Computed values

* (101)-oriented BNb4Si surface [P4/mcc], 5.7 Å film: GGA-PBEsol work function 3.71 eV